crystal  space group  system  theory  net spin moment [μ_B/atom]
SrMnP  P4/nmm, No. 129  at 1.5 GPa  PBEsol  0.51
Co2Al3  I4/mmm, No. 139  at 1.5 GPa  LDA  0.10